CoCu2Ti (P4mm), (110) surface, 8.6 Å film
functional: DFT-PBEsol
workfunction: 4.6 eV

CuNiCo (I4mm), (110) face, 7.0 Å slab
functional: DFT-PBEsol
workfunction: 4.8 eV

W (tungsten), (311) face, 6.7 Å slab
functional: DFT-PBE
workfunction: 4.2 eV
measured: work function 4.5 eV (bcc, single crystal, (311) face, probe-hole field emission microscopy)

ThCr2Si2-type Rh2BaAs2 (I4/mmm), (101) face, 11.5 Å slab
functional: DFT-PBEsol
workfunction: 4.1 eV

Zr2CN (R-3m), (10-10) surface, 4.7 Å film
functional: DFT-PBE
workfunction: 4.1 eV

C49-titanium disilicide, (001) face, 7.1 Å slab
functional: DFT-PBEsol
workfunction: 4.5 eV
measured: TiSi2 (Fddd): work function 4 eV

anti-Ruddlesden-Popper Sr4Sb2O (I4/mmm), (100) surface, 12.3 Å film
functional: PBE+D4
workfunction: 2.8 eV

FeB-type titanium monosilicide, (001) face, 7.4 Å slab
functional: DFT-PBEsol
workfunction: 4.1 eV

PdAg2 (Immm), (001) surface, 13.0 Å film
functional: revPBE
workfunction: 4.2 eV

B20 nickel monosilicide, (001) face, 11.3 Å slab
functional: DFT-PBEsol
workfunction: 4.8 eV
measured: NiSi (Pnma): work function 4.7 eV

Ru5Si3 (Pbam), (100) face, 10.4 Å slab
functional: DFT (LDA)
workfunction: 4.8 eV

Ga2Al3 (C2/m), (010) surface, 10.3 Å film
functional: DFT-PBEsol
workfunction: 4.1 eV